Simulation summary

Crystal, Space group, Method, H 1s orbital occupancy per atom, Occupied H 1s band center relative to the valence band maximum [eV], S 3p orbital occupancy per atom, Occupied S 3p band center relative to the valence band maximum [eV]
Ag(C2H6N2S)(CN), P-1, r2SCAN+rVV10, 0.6, -6.97, 4.5, -2.59